DFT results

PBE run on W finished: near-Fermi-level density of states (DOS, window half-width ≈ 0.2 eV) = 0.448 states/eV per atom, average Fermi velocity = 8.014 10⁵ m/s, VRH shear modulus G = 148.3 GPa, isotropic Young's modulus in the Voigt–Reuss–Hill (VRH) scheme = 382.7 GPa, C11 = 512.2 GPa, C12 = 200.4 GPa [expt.: shear modulus = 160.6 GPa (bcc), Young's modulus = 390 GPa (fibre, tensile), C11 = 501 GPa (bcc), C12 = 205 GPa (bcc)]
PBEsol run on Al2PN in P-4m2 (remark: doubtful) finished: near-Fermi-level density of states (DOS, window half-width ≈ 0.2 eV) = 0.090 states/eV per atom
PBE+D3(BJ) run on B2 CdAg finished: near-Fermi-level density of states (DOS, window half-width ≈ 0.2 eV) = 0.251 states/eV per atom, average Fermi velocity = 14.57 10⁵ m/s
LDA (VWN) run on VWSSe3 in P3m1 finished: near-Fermi-level density of states (DOS, window half-width ≈ 0.2 eV) = 0.410 states/eV per atom, spin polarization near the Fermi level = -10.22 %, largest atomic spin magnetic moment = 0.538 μ_B
PBE+D3 run on InBAsSb in Pmm2, +0.5% biaxial strain parallel to (001) finished: near-Fermi-level density of states (DOS, window half-width ≈ 0.2 eV) = 0.403 states/eV per atom, average Fermi velocity = 6.643 10⁵ m/s
WC run on SnCu3 in P6_3/mmc, 3 GPa (remark: doubtful: the k-mesh, or the interpolation on it, may be too coarse) finished: near-Fermi-level density of states (DOS, window half-width ≈ 0.2 eV) = 0.294 states/eV per atom
optB88-vdW run on Sn3Ge2C in P3m1, -1.2% biaxial strain parallel to (0001) finished: near-Fermi-level density of states (DOS, window half-width ≈ 0.2 eV) = 0.294 states/eV per atom, ΔE vs. the undeformed cell = 2.504 meV atom⁻¹, ⟨σ∥⟩ (tension positive) = -1.455 GPa
r2SCAN run on Fe2LaBaO6 in Fm-3m finished: near-Fermi-level density of states (DOS, window half-width ≈ 0.2 eV) = 0.238 states/eV per atom, spin polarization near the Fermi level = -17.84 %, largest atomic spin magnetic moment = 3.483 μ_B
revPBE run on Al3NAs2 in Imm2 finished: near-Fermi-level density of states (DOS, window half-width ≈ 0.2 eV) = 0.024 states/eV per atom
LDA run on CoInF4 in P-43m, at the lattice parameters of InTiF4 finished: near-Fermi-level density of states (DOS, window half-width ≈ 0.2 eV) = 1.008 states/eV per atom, spin polarization near the Fermi level = -84.04 %, largest atomic spin magnetic moment = 3.005 μ_B
revTPSS run on B2 AlIr, 8 GPa finished: near-Fermi-level density of states (DOS, window half-width ≈ 0.2 eV) = 0.203 states/eV per atom, average Fermi velocity = 4.238 10⁵ m/s
r2SCAN run on Al2TeSe in P4/mmm (remark: doubtful) finished: near-Fermi-level density of states (DOS, window half-width ≈ 0.2 eV) = 0.435 states/eV per atom, average Fermi velocity = 8.648 10⁵ m/s
PBEsol run on costibite (CoSbS) finished: near-Fermi-level density of states (DOS, window half-width ≈ 0.2 eV) = 0.173 states/eV per atom
SCAN run on AlInPSb in R3m, at the lattice parameters of InGaPSb finished: near-Fermi-level density of states (DOS, window half-width ≈ 0.2 eV) = 0.044 states/eV per atom
RPBE run on Co3In2S2 in R-3m, +2.25% shear strain between [0001] and [11-20] finished: near-Fermi-level density of states (DOS, window half-width ≈ 0.2 eV) = 0.697 states/eV per atom
PBE run on GdSeS in P4/nmm, +3.38% shear strain between [100] and [001] (remark: doubtful) finished: near-Fermi-level density of states (DOS, window half-width ≈ 0.2 eV) = 0.349 states/eV per atom, spin polarization near the Fermi level = -50.42 %
r2SCAN+rVV10 run on Pt3Al in Pm-3m, +1.6% biaxial strain in the (001) plane finished: near-Fermi-level density of states (DOS, window half-width ≈ 0.2 eV) = 0.664 states/eV per atom, average Fermi velocity = 3.904 10⁵ m/s
PBEsol run on Mg2CeLa in Fm-3m, +1% biaxial strain in the (001) plane (remark: doubtful) finished: near-Fermi-level density of states (DOS, window half-width ≈ 0.2 eV) = 2.646 states/eV per atom, spin polarization near the Fermi level = 58.73 %
LDA run on CuNi4La in P-6m2, +0.5% axial strain in the [0001] direction finished: near-Fermi-level density of states (DOS, window half-width ≈ 0.2 eV) = 1.013 states/eV per atom, largest atomic spin magnetic moment = 0.000 μ_B
PBEsol run on hcp Au in P6_3/mmc finished: near-Fermi-level density of states (DOS, window half-width ≈ 0.2 eV) = 0.320 states/eV per atom, average Fermi velocity = 12.22 10⁵ m/s
PBE run on BiSb in Pm-3m (remark: doubtful) finished: near-Fermi-level density of states (DOS, window half-width ≈ 0.2 eV) = 0.625 states/eV per atom
r2SCAN run on Pt3NiGe2Si2 in Pm, -4.5% biaxial strain in the (001) plane, other dimensions held finished: near-Fermi-level density of states (DOS, window half-width ≈ 0.2 eV) = 0.256 states/eV per atom
LDA run on AlZr4SiC2 in Pm, 20 GPa finished: near-Fermi-level density of states (DOS, window half-width ≈ 0.2 eV) = 0.280 states/eV per atom
AM05 run on ZrSrTe6, sheet, biaxial strain ε∥ = +0.75% finished: near-Fermi-level density of states (DOS, window half-width ≈ 0.2 eV) = 0.401 states/eV per atom
PBEsol run on InZn2N in Cmcm finished: near-Fermi-level density of states (DOS, window half-width ≈ 0.2 eV) = 0.235 states/eV per atom
LDA (VWN) run on Li3Pt in Fm-3m finished: near-Fermi-level density of states (DOS, window half-width ≈ 0.2 eV) = 0.309 states/eV per atom, average Fermi velocity = 6.532 10⁵ m/s
PBE run on NiIn2Co in P4/mmm finished: near-Fermi-level density of states (DOS, window half-width ≈ 0.2 eV) = 0.560 states/eV per atom, spin polarization near the Fermi level = -20.66 %, largest atomic spin magnetic moment = 0.886 μ_B
PW91 run on MnPtAgGe in F-43m finished: near-Fermi-level density of states (DOS, window half-width ≈ 0.2 eV) = 0.361 states/eV per atom, average Fermi velocity = 5.726 10⁵ m/s, spin polarization near the Fermi level = -2.10 %, largest atomic spin magnetic moment = 3.810 μ_B
optB88-vdW run on Ni5Pt in P2/m, +2.25% axial strain in the [010] direction finished: near-Fermi-level density of states (DOS, window half-width ≈ 0.2 eV) = 1.675 states/eV per atom, spin polarization near the Fermi level = -74.64 %, largest atomic spin magnetic moment = 0.695 μ_B
PBEsol+U run on MgCd in Pm-3m finished: near-Fermi-level density of states (DOS, window half-width ≈ 0.2 eV) = 0.338 states/eV per atom, average Fermi velocity = 12.48 10⁵ m/s
LDA run on MgCu2-type Al2Sc, +1.5% biaxial strain parallel to (001) finished: near-Fermi-level density of states (DOS, window half-width ≈ 0.2 eV) = 0.624 states/eV per atom, ΔE vs. the undeformed cell = 5.306 meV atom⁻¹, ⟨σ∥⟩ (tension positive) = 3.248 GPa
PBE run on TaNbGe2 in P4/mmm finished: near-Fermi-level density of states (DOS, window half-width ≈ 0.2 eV) = 0.702 states/eV per atom, average Fermi velocity = 4.945 10⁵ m/s, VRH shear modulus G = 57.52 GPa, isotropic Young's modulus in the Voigt–Reuss–Hill (VRH) scheme = 152.7 GPa, C11 = 224.8 GPa, C12 = 175.0 GPa